Simulation summary

Task: estimate the r2SCAN + transition-state theory result for oxygen vacancy, low-density amorphous InGaZnO4, 4.75 g/cc (simulation cell of 168 atoms, sample ID 1) (remark: a learned potential made the glass; not checked against measurements).
Answer: log10 of the defect diffusivity in cm²/s, charge +2, 100 °C -20.4, log10 of the defect diffusivity in cm²/s, charge +2, 200 °C -16.4, log10 of the defect diffusivity in cm²/s, charge +2, 300 °C -13.8 and log10 of the defect diffusivity in cm²/s, charge +2, 400 °C -12.0